Ga$_4$CN$_2$O [I$\bar{4}$2m], lattice fixed to that of Al$_4$CN$_2$O
functional: r²SCAN
lowest zone-center optical phonon frequency (negative if imaginary): 175.4 cm⁻¹
average ε$_∞$: 5.466
long-wavelength refractive index n$_∞$ averaged over polarisation directions: 2.338
signed birefringence (n$_ε$ − n$_ω$): -0.001